PET-OMat-S (machine-learned potential) run on AgAu5P [P4/mmm] finished: polycrystalline shear modulus in the Voigt-Reuss-Hill approximation = 15.81 GPa, E_VRH = 45.28 GPa, C11 = 128.8 GPa, C12 = 101.4 GPa, C13 = 101.3 GPa, C33 = 136.5 GPa
PET-OMat-S (machine-learned potential) run on GeLi2Se4Sr [I-42m, tetragonal] finished: polycrystalline shear modulus in the Voigt-Reuss-Hill approximation = 16.90 GPa, E_VRH = 43.45 GPa, C11 = 63.65 GPa, C12 = 23.01 GPa, C13 = 24.70 GPa, C33 = 39.15 GPa
PET-MAD-S 1.6 (machine-learned potential) run on GaInPSb [P222_1, orthorhombic], fixed InAlPSb cell finished: polycrystalline shear modulus in the Voigt-Reuss-Hill approximation = 29.12 GPa, E_VRH = 74.13 GPa, polycrystalline Poisson's ratio ν (Hill average) = 0.273, polycrystalline longitudinal sound velocity = 4.259 km/s, isotropic aggregate VS = 2.380 km/s, ΘD (elastic) = 262.2 K
EAM (force field) run on Co2NiPd [P4/nmm] finished: polycrystalline shear modulus in the Voigt-Reuss-Hill approximation = 58.38 GPa, E_VRH = 157.8 GPa, C11 = 269.0 GPa, C12 = 108.2 GPa, C13 = 162.1 GPa, C33 = 192.2 GPa
PBEsol run on RbGeBiI6 [P312] finished: polycrystalline shear modulus in the Voigt-Reuss-Hill approximation = 3.22 GPa, E_VRH = 8.59 GPa, C11 = 20.04 GPa, C12 = 11.34 GPa, C13 = 7.60 GPa
PBEsol run on BaCaO6Ti2 [P4mm, tetragonal], fixed CaPbTi2O6 cell finished: polycrystalline shear modulus in the Voigt-Reuss-Hill approximation = 49.39 GPa, E_VRH = 126.7 GPa, C11 = 313.4 GPa, C12 = 136.4 GPa, C13 = 95.00 GPa
r2SCAN run on AlLiNbRh [F-43m, cubic] finished: polycrystalline shear modulus in the Voigt-Reuss-Hill approximation = 90.70 GPa, E_VRH = 229.1 GPa, C11 = 239.3 GPa, C12 = 122.0 GPa, C44 = 121.5 GPa
HSE06 run on BaAu3Ni2 [P6/mmm] finished: polycrystalline shear modulus in the Voigt-Reuss-Hill approximation = 42.35 GPa, E_VRH = 111.6 GPa, C11 = 144.2 GPa, C12 = 75.98 GPa, C13 = 76.05 GPa, C33 = 177.7 GPa
PET-OMat-S (machine-learned potential) run on GaPSiSr2 [P2_1/m, monoclinic] finished: polycrystalline shear modulus in the Voigt-Reuss-Hill approximation = 19.73 GPa, E_VRH = 50.02 GPa, polycrystalline Poisson's ratio ν (Hill average) = 0.267, polycrystalline longitudinal sound velocity = 4.185 km/s, isotropic aggregate VS = 2.358 km/s, ΘD (elastic) = 255.8 K
MACE-MPA-0 (machine-learned potential) run on FeRhZr2 [Fm-3m, cubic] finished: polycrystalline shear modulus in the Voigt-Reuss-Hill approximation = 39.42 GPa, E_VRH = 108.5 GPa, total energy with respect to the Cmmm structure = 38.32 meV/atom, polycrystalline Poisson's ratio ν (Hill average) = 0.376, polycrystalline longitudinal sound velocity = 4.923 km/s, isotropic aggregate VS = 2.195 km/s
MACE-MPA-0 (machine-learned potential) run on LaO12Ti7 [Im-3, cubic] finished: polycrystalline shear modulus in the Voigt-Reuss-Hill approximation = 44.65 GPa, E_VRH = 125.5 GPa, C11 = 323.9 GPa, C12 = 169.3 GPa, C44 = 30.40 GPa, polycrystalline Poisson's ratio ν (Hill average) = 0.405
rVV10 run on C6H8Cl2N2Ni [P2/c] finished: polycrystalline shear modulus in the Voigt-Reuss-Hill approximation = 4.84 GPa, E_VRH = 13.33 GPa, polycrystalline Poisson's ratio ν (Hill average) = 0.377
PET-OMat-S (machine-learned potential) run on TiNi2Pt [P4/mmm] finished: polycrystalline shear modulus in the Voigt-Reuss-Hill approximation = 104.7 GPa, E_VRH = 270.1 GPa, C11 = 316.9 GPa, C12 = 175.3 GPa, C13 = 161.8 GPa, C33 = 303.1 GPa
PET-OMat-S (machine-learned potential) run on MnNi6Ta [P4/mmm, tetragonal] finished: polycrystalline shear modulus in the Voigt-Reuss-Hill approximation = 97.79 GPa, E_VRH = 251.2 GPa, C11 = 345.5 GPa, C12 = 82.82 GPa, C13 = 150.3 GPa, C33 = 288.3 GPa
SevenNet-l3i5 (machine-learned potential) run on Y4CoCuPd [P2/m] finished: polycrystalline shear modulus in the Voigt-Reuss-Hill approximation = 15.32 GPa, E_VRH = 42.26 GPa, polycrystalline Poisson's ratio ν (Hill average) = 0.379, polycrystalline longitudinal sound velocity = 3.647 km/s, isotropic aggregate VS = 1.608 km/s, ΘD (elastic) = 188.9 K
PET-OMat-S (machine-learned potential) run on CoHfMnSn [F-43m, cubic], fixed TiMnCoSn cell finished: polycrystalline shear modulus in the Voigt-Reuss-Hill approximation = 122.8 GPa, E_VRH = 314.1 GPa, C11 = 398.5 GPa, C12 = 156.7 GPa, C44 = 124.1 GPa, polycrystalline Poisson's ratio ν (Hill average) = 0.279